Simulation summary

formula & symmetry & system & method & remark & result \\
\hline
AuCuLi8 & I41/a & - & HSE06 hybrid DFT & - & calculated band gap 0.00 eV \\
InN7Sc5Y & R3m & substitutional Pb on the Sc site (site 2 of 5), 1/15 substitution & HSE06 hybrid DFT & doubtful: it includes the strain energy of another functional's geometry & substitution energy 7.74 eV \\
Sc2InGa2N5 & C2/m & (010) surface, 9.0 Å film & r2SCAN meta-GGA & - & calculated smallest direct gap 2.201 eV \\
Pb4Se4SnTe & R-3m & (11-20) face, 4.3 Å thin film & HSE06 hybrid DFT & - & ionization potential 5.05 eV \\
N4NbTa2V & P-6m2 & - & r2SCAN meta-GGA & - & volume 10.3 Å³ per atom \\
B2Hf2Mn & P4/mbm & - & r2SCAN meta-GGA & - & volume 12.3 Å³ per atom \\
AgGe2SnTe4 & P2/m & - & BEEF-vdW & - & density of states within about 0.4 eV of the Fermi level 0.408 states/eV per atom \\
S6Se2Sn3Ti & P-3m1 & neutral S vacancy (site 3 of 3), 36-atom supercell, referenced to the pure elements & r2SCAN+D3(BJ) & - & formation energy 1.63 eV \\
Cd2MgTe3 & Cmc21 & (110) face, 9.0 Å thin film & GAM & - & ionization potential 5.46 eV \\
Zr2AuAg & I4/mmm & (100) surface, 6.3 Å film & DFT (PBEsol) & - & surface energy 1.60 J/m² \\
La2I5 & P21/m & (001) surface, 14.7 Å film & DFT (PBEsol) & - & surface energy 0.10 J/m² \\
Ag2CdSnTe4 & I-42m & substitutional Se on the Te site, 1/16 substitution & r2SCAN meta-GGA & - & lattice constant a 6.466 Å; lattice constant c 12.86 Å; mean distance from the doped site to its 4 nearest neighbours 2.664 Å; change in volume per atom -1.191 % \\
AlSn2Zr5 & C2/c & neutral Zr on the Sn site, 32-atom supercell, referenced to the pure elements & optB88-vdW & doubtful: it includes the strain energy of another functional's geometry & formation energy 2.06 eV \\
Cu2Rb2STe & Amm2 & substitutional N on the S site, 1/6 substitution & SOGGA & doubtful: it includes the strain energy of another functional's geometry & substitution energy 3.54 eV \\
In2SnTi5 & I4/mmm & neutral In on the Ti site (next to 4 Sn and 8 Ti), 40-atom supercell, referenced to the pure elements & vdW-DF3-opt1 & doubtful: it includes the strain energy of another functional's geometry & formation energy 0.22 eV \\
F6HfRb2 & P-3m1 & (11-20) face, 12.2 Å thin film & HSE06 hybrid DFT & - & calculated smallest direct gap 8.097 eV \\
Co2Fe5NiPt2 & P4mm & (110) face, 5.7 Å thin film & r2SCAN meta-GGA & - & mean distance to the nearest neighbour 2.463 Å; distance between the film's outermost nuclei 4.280 Å; shortest distance between two atoms 2.335 Å \\
rock salt SeSn & - & substitutional Co on the Sn site, with 12.5% cobalt & PBEsol+DMFT & - & largest lasting moment of a d shell in the paramagnet 1.833 μB; largest instantaneous moment of a d shell 1.923 μB \\
AgIn5 & P4/mmm & (110) surface, 4.6 Å film & r2SCAN meta-GGA & - & work function 4.13 eV \\
C2CrN2Ti3 & P4mm & neutral N vacancy (next to 4 Cr and 2 Ti), 32-atom supercell, referenced to the pure elements & r2SCAN meta-GGA & - & formation energy 2.00 eV \\
K2MoO3S & C2/m & neutral S vacancy, 28 atoms per supercell & PBEsol+DMFT & - & largest lasting moment of a d shell in the paramagnet 0.052 μB; largest instantaneous moment of a d shell 1.478 μB \\
AgAl4Cu2 & I4mm & substitutional Zn on the Cu site (next to 8 Al and 4 Cu), 1/10 substitution & HSE06 hybrid DFT & - & density of states within about 0.4 eV of the Fermi level 0.286 states/eV per atom \\
C2In2VZr3 & P3m1 & substitutional P on the C site (next to 3 V and 3 Zr), 1/8 substitution & DFT (PBEsol) & - & density of states within about 0.4 eV of the Fermi level 0.487 states/eV per atom; spin polarisation near the Fermi level -0.92 %; net spin moment of the cell 1.167 μB; largest spin moment on one atom 0.518 μB \\
CMgN2 & - & (11-20)-cut slab, ≈8-Å-thick layer & DFT (PBEsol) & - & electron affinity 1.83 eV \\